We ran PBEsol on Ag1 Cr1 Ni2 (No. 123) and found that its bulk modulus is 199 GPa.
When Ir1 Mo1 Ni1 Zn1 (No. 119) is calculated with SevenNet-l3i5 (machine-learned potential), the bulk modulus is 202 GPa.
When Cu1 In1 Zr1 (No. 216) is calculated with HSEsol, the bulk modulus is 115 GPa.
When As1 Be1 H1 Mg1 (No. 156) is calculated with MACE-MPA-0 (machine-learned potential), the bulk modulus is 65 GPa.
We ran MACE-MPA-0 (machine-learned potential) on Au1 Mg1 Y2 (No. 123) and found that its bulk modulus is 53 GPa.
When F6 K1 Ru1 (No. 149) is calculated with SevenNet-0 (machine-learned potential), the bulk modulus is 11 GPa.
We ran SevenNet-l3i5 (machine-learned potential) on LaYCu2O4 (P-6m2) (2 + 2 superlattice) and found that its bulk modulus is 107 GPa.
We ran PET-OMAD-S (machine-learned potential) on hcp Na and found that its bulk modulus is 8 GPa. Measurements on Na (Im-3m) find a bulk modulus of 6.4 GPa (298 K, isothermal).